{"formula": "water attack on SiF₃-OH with Si–O bond rupture under aqueous conditions", "case": "associative pathway in pure water, 3 extra explicit H2O", "xc": "ωB97M-V/SMD//B3LYP-D4", "remark": "this method missed its lab check", "electronic part (gas phase) of the Gibbs activation barrier at 25 °C [kJ/mol]": -21.8, "continuum solvation term of the activation Gibbs energy ΔG‡ at 25 °C [kJ/mol]": -8.5, "contribution of the zero-point energy change to the free energy of activation at 25 °C [kJ/mol]": 8.0, "thermal contribution to the activation enthalpy (excluding zero-point energy) at 25 °C [kJ/mol]": -0.9, "entropy term (-TΔS) of the free energy barrier at 25 °C [kJ/mol]": 43.7}
{"formula": "oxidation of the Si-Si bond in the silicon cluster model Si(SiH₃)₂(OH)-SiH₃ by Cl₂ in aqueous solution", "case": "one-step oxidation, [etchant] = 1 M, 3 extra explicit H2O", "xc": "ωB97M-V/SMD//B3LYP-D4", "remark": "this method missed its lab check", "electronic part (gas phase) of the Gibbs activation barrier at 25 °C [kJ/mol]": -14.8, "continuum solvation term of the activation Gibbs energy ΔG‡ at 25 °C [kJ/mol]": 23.2, "contribution of the zero-point energy change to the free energy of activation at 25 °C [kJ/mol]": 8.7, "thermal contribution to the activation enthalpy (excluding zero-point energy) at 25 °C [kJ/mol]": -1.8, "entropy term (-TΔS) of the free energy barrier at 25 °C [kJ/mol]": 57.9}
{"formula": "attack of HF₂⁻ in water that breaks the Si-Si bond of Si(OSiH₃)(SiH₃)₂-SiH₃ (a model cluster for native-oxide-covered silicon)", "case": "1 M etchant, +3 explicit H2O, direct reaction, no adduct formed", "xc": "ωB97M-V/SMD//B3LYP-D4", "remark": "this method missed its lab check; B3LYP-D4 and ωB97M-V disagree, so the saddle may be misplaced; a lower path may exist", "electronic part (gas phase) of the Gibbs activation barrier at 25 °C [kJ/mol]": -48.7, "continuum solvation term of the activation Gibbs energy ΔG‡ at 25 °C [kJ/mol]": 78.8, "contribution of the zero-point energy change to the free energy of activation at 25 °C [kJ/mol]": 7.6, "thermal contribution to the activation enthalpy (excluding zero-point energy) at 25 °C [kJ/mol]": -0.7, "entropy term (-TΔS) of the free energy barrier at 25 °C [kJ/mol]": 58.3}
{"formula": "aqueous B(OH)F-OSi(OH)₃ + H2O reaction (B-O cleavage, borosilicate glass cluster model)", "case": "associative pathway in pure water, 3 extra explicit H2O", "xc": "ωB97M-V/SMD//B3LYP-D4", "remark": "this method missed its lab check", "electronic part (gas phase) of the Gibbs activation barrier at 25 °C [kJ/mol]": -22.9, "continuum solvation term of the activation Gibbs energy ΔG‡ at 25 °C [kJ/mol]": -7.0, "contribution of the zero-point energy change to the free energy of activation at 25 °C [kJ/mol]": 9.7, "thermal contribution to the activation enthalpy (excluding zero-point energy) at 25 °C [kJ/mol]": -3.7, "entropy term (-TΔS) of the free energy barrier at 25 °C [kJ/mol]": 53.0}
{"formula": "the aqueous cleavage of the Hf-N bond of Hf(OH)3-NHHf(OH)3 (a cluster model of the oxidised surface of a nitride of Hf) by HF with H3O⁺", "case": "3 further explicit waters, etchant at 1 mol/L, its parts already together, a path on which the metal first binds the new group", "xc": "ωB97M-V/SMD//B3LYP-D4", "remark": "this method missed its lab check; rough, as its top isn't a saddle; the metal has fewer neighbors than in many solids, so may react far more easily than its film; the metal may hold too few waters; ωB97M-V's barriers on metals are below measured ones; forms with a further bridge, which can be much lower, were left out", "electronic part (gas phase) of the Gibbs activation barrier at 25 °C [kJ/mol]": 68.9, "continuum solvation term of the activation Gibbs energy ΔG‡ at 25 °C [kJ/mol]": 6.0, "contribution of the zero-point energy change to the free energy of activation at 25 °C [kJ/mol]": -7.2, "thermal contribution to the activation enthalpy (excluding zero-point energy) at 25 °C [kJ/mol]": -0.9, "entropy term (-TΔS) of the free energy barrier at 25 °C [kJ/mol]": 1.8}
{"formula": "the aqueous cleavage of the Si-Si bond of Si(OSiH3)(SiH3)(OH)-SiH3 (a cluster model of silicon with oxygen) by water", "case": "3 further explicit waters, in pure water, associative path", "xc": "ωB97M-V/SMD//B3LYP-D4", "remark": "this method missed its lab check", "electronic part (gas phase) of the Gibbs activation barrier at 25 °C [kJ/mol]": 89.9, "continuum solvation term of the activation Gibbs energy ΔG‡ at 25 °C [kJ/mol]": -50.7, "contribution of the zero-point energy change to the free energy of activation at 25 °C [kJ/mol]": 2.0, "thermal contribution to the activation enthalpy (excluding zero-point energy) at 25 °C [kJ/mol]": -3.3, "entropy term (-TΔS) of the free energy barrier at 25 °C [kJ/mol]": 49.8}
{"formula": "aqueous cleavage of the Si-H bond of Si(OSiH3)3-H (a cluster model of silicon's native oxide) by water", "case": "associative pathway in pure water, 3 extra explicit H2O", "xc": "ωB97M-V/SMD//B3LYP-D4", "remark": "this method missed its lab check", "electronic part (gas phase) of the Gibbs activation barrier at 25 °C [kJ/mol]": 56.6, "continuum solvation term of the activation Gibbs energy ΔG‡ at 25 °C [kJ/mol]": 1.5, "contribution of the zero-point energy change to the free energy of activation at 25 °C [kJ/mol]": 1.1, "thermal contribution to the activation enthalpy (excluding zero-point energy) at 25 °C [kJ/mol]": -4.8, "entropy term (-TΔS) of the free energy barrier at 25 °C [kJ/mol]": 58.1}
{"formula": "hydrolytic cleavage of the silicon–carbon bond in SiF₃-CH(SiH₃)₂ (a molecular model for SiC or SiCO) by H₃O⁺ in aqueous acid", "case": "associative pathway, 3 additional explicit waters, etchant concentration 1 mol/L", "xc": "ωB97M-V/SMD//B3LYP-D4", "remark": "this method missed its lab check; probably too high, as the hydronium must stay beside the bond", "electronic part (gas phase) of the Gibbs activation barrier at 25 °C [kJ/mol]": 151.5, "continuum solvation term of the activation Gibbs energy ΔG‡ at 25 °C [kJ/mol]": -37.1, "contribution of the zero-point energy change to the free energy of activation at 25 °C [kJ/mol]": 7.5, "thermal contribution to the activation enthalpy (excluding zero-point energy) at 25 °C [kJ/mol]": -7.8, "entropy term (-TΔS) of the free energy barrier at 25 °C [kJ/mol]": 72.8}